| Compound | System | Functional | Remark | Result |
|---|---|---|---|---|
| α-cristobalite SiO2(101) with 4.9 single silanols per nm² | reaction O-AlMe2* + OH → O-AlMe(OH)* + Me (ligand's substitution by a radical; following O-H* + AlMe3 → O-AlMe2* + CH4; the grafted Al is bonded to one O and one OH of the surface), 1.63 nm² cell | rev-vdW-DF2//r2SCAN+rVV10 | not checked against measurements | saddle-point energy relative to the reactant asymptote -2.22 eV; reverse barrier (from an intermediate) 0.31 eV; overall barrier for reaction and desorption, taken as the largest uphill energy difference from any earlier to any later state 0.21 eV |
| bare W(110) slab | reaction AlMe2(OiPr) → AlC4H10O* + CH3* (AlMe2(OiPr) = isopropoxodimethylaluminium) at a full inhibitor layer of (dimethylamino)trimethylsilane (bound by SiMe3(NMe2) → SiC5H14N* + ½ H2; 2.0 per nm²), 1.48 nm² cell | r2SCAN+rVV10 | not checked against measurements; from a constrained structure, not a true saddle; the top may be a constrained point on the way into the layer | ΔE‡ relative to the separated reactants 0.30 eV; transition-state destabilization by the inhibitor (positive if raised), inhibited minus uninhibited surface at their respective best sites 3.28 eV |
| CH2-bridged OSG (SiCOH) with CH2 at 25% of the bridging sites (modeled as Si32C16O48H32) | reaction Si-O + H2 → Si-H + H-O of one molecule with one Si-O bond, lowest found in a search over such bonds | r2SCAN+rVV10 | barely checked against measurements; the glass is a bond-switching model; probably about 0.2 eV too low, to judge by coupled cluster on molecules | barrier height ΔE‡ relative to the infinitely separated molecule and glass 2.17 eV |
| amorphous Al2O3 film surface with an areal OH density of 7.2/nm² | reaction O-[C4H12NSi]* + WCl5 → O-WCl4* + [C4H12NSi]Cl at a full inhibitor layer of bis(dimethylamino)dimethylsilane (bound by SiMe2(NMe2)2 + H* → SiC4H12N* + C2H7N; 1.8 per nm²), 1.11 nm² cell | HSE06-D3(BJ)//r2SCAN+rVV10 | not checked against measurements; from a constrained structure, not a true saddle; one patch of a glass that a learned potential made; the slab has a lower form; the true top may be higher | ΔE‡ relative to the separated reactants -0.73 eV; energy barrier with respect to the adsorbed state 0.36 eV |
| a-Si3N4 surface bearing 4.3 NH2 groups and 4.3 NH groups per nm² | reaction Mo(CO)6 → Mo(CO)5* + CO at a full inhibitor layer of 2,2,6,6-tetramethyl-3,5-heptanedione (enol) (bound by Hthd + NH2* → C11H19O2* + NH3; 1.7 per nm²), less one molecule per cell,, 1.16 nm² cell | r2SCAN+rVV10 | not checked against measurements; its edge-sharing tetrahedra may be unusually reactive; one patch of a glass that a learned potential made; the reference layer relaxed to a lower form; the slab has a lower form | ΔE‡ relative to the separated reactants 0.57 eV; energy barrier with respect to the adsorbed state 1.23 eV; transition-state destabilization by the inhibitor (positive if raised), inhibited minus uninhibited surface at their respective best sites 0.03 eV; ΔE_rxn (separated reactants → adsorbed products) 0.25 eV; reaction energy to the fully separated products, referenced to the separated reactants 0.37 eV |
| a-MoO3 with 4.1 OH/nm² (Mo native oxide model) | reaction O-H* + HfCl4 → O-HfCl3* + HCl at a full inhibitor layer of aniline (bound by aniline + OH* → C6H6N* + H2O; 2.7 per nm²), 1.46 nm² cell | rev-vdW-DF2//r2SCAN+rVV10 | not checked against measurements; from a constrained structure, not a true saddle; one patch of a glass that a learned potential made | ΔE‡ relative to the separated reactants -0.58 eV; energy barrier with respect to the adsorbed state 0.46 eV; transition-state destabilization by the inhibitor (positive if raised), inhibited minus uninhibited surface at their respective best sites -0.09 eV |
| bare Ru(0001) slab | reaction Ru(tmm)(CO)3 → Ru(tmm)(CO)2* + CO* (Ru(tmm)(CO)3 = tricarbonyl(trimethylenemethane)ruthenium) at a full inhibitor layer of hexanethiol (bound by HexSH → C6H13S* + ½ H2; 5.7 per nm²), less one molecule per cell,, 1.57 nm² cell | rev-vdW-DF2//r2SCAN+rVV10 | not checked against measurements; the inhibitors move aside, over an unknown barrier; the top may be a constrained point on the way into the layer | ΔE‡ relative to the separated reactants 0.95 eV; transition-state destabilization by the inhibitor (positive if raised), inhibited minus uninhibited surface at their respective best sites 4.28 eV |
| hydrogenated amorphous silicon carbonitride (SiCN:H) with 39% H (modelled as Si36N22C28H54) | reaction Si-H + HCl → Si-Cl + H2 of one molecule with one Si-H bond, at one 1.49 Å bond picked as typical, with the attacked Si bonded to 1 H, 2 N and 1 C, and the leaving H to 1 Si | r2SCAN+rVV10 | barely checked against measurements; the glass is a bond-switching model; probably about 0.2 eV too low, to judge by coupled cluster on molecules | barrier height ΔE‡ relative to the infinitely separated molecule and glass 1.29 eV; ΔE‡ relative to the molecule's lowest minimum beside the bond 1.59 eV |